First-principles data

| formula | system | method | remark | stable charge with the Fermi level at the VBM of Al0.25Ga0.75N [e] | stable charge with the Fermi level at the CBM of Al0.25Ga0.75N [e] |
|---|---|---|---|---|---|
| nitrogen-vacancy–fluorine complex near the interface of Si3N4-capped polar Al0.25Ga0.75N | 1.2 Å inside a-Si3N4, from interface 1, the metal face (0001) of Al0.25Ga0.75N against Si3N4 | HISS | one site in one model; shallow levels aren't counted | 2 | 0.00 |
| nitrogen on the oxygen site near the interface of SiO2 on polar-face Al0.25Ga0.75N | 1.1 Å on the a-SiO2 side of interface 1, Al0.25Ga0.75N(0001) metal face, at a site bonded to 1 Al + 1 Si | HSE06 hybrid DFT | one site in one model; shallow levels aren't counted | 2 | -1 |